DFT results

With r2SCAN, we obtain for Co4TiW (No. 216) a formation energy of -0.02 eV per atom.